{"compound": "Y2AgAu3Al4", "space_group": "P-4m2", "system": "(001) surface, ending in half a plane of AgAu over Al", "method": "r2SCAN", "work function [eV]": 4.12}
{"compound": "Sr5Nb5O17", "space_group": "Pnnm", "system": "(100) surface, ending in 3 O (out of 5 O) over 2 O (out of 5 O), O, Sr, Nb, Sr3Nb3O5, Nb, Sr, O and 5 O", "method": "r2SCAN", "work function [eV]": 3.56}
{"compound": "CsCl-type RuSi", "space_group": "Pm-3m", "system": "(111) surface, ending in half a plane of Ru over Si", "method": "r2SCAN", "work function [eV]": 4.65}
{"compound": "Co2TmB2C", "space_group": "I4/mmm, No. 139", "system": "(101)-oriented surface, terminated by a half layer of Tm over Co", "method": "r2SCAN", "work function [eV]": 2.95}
{"compound": "In5RhLa", "space_group": "P4/mmm, No. 123", "system": "(101)-oriented surface, terminated by La over In", "method": "r2SCAN", "work function [eV]": 2.69}
{"compound": "Sn2Zn3Ru2", "space_group": "Pnma, No. 62", "system": "(101)-oriented surface, terminated by Zn over Ru", "method": "r2SCAN", "work function [eV]": 4.19}
{"compound": "SnAg3Ca4", "space_group": "R-3m, No. 166", "system": "(0001)-oriented surface, terminated by Ca over Ag, Ca and Sn", "method": "r2SCAN", "work function [eV]": 2.48}
{"compound": "Ni2FeSe4", "space_group": "C2/m", "system": "(001) surface, ending in half a plane of Ni over Se", "method": "r2SCAN", "work function [eV]": 5.44}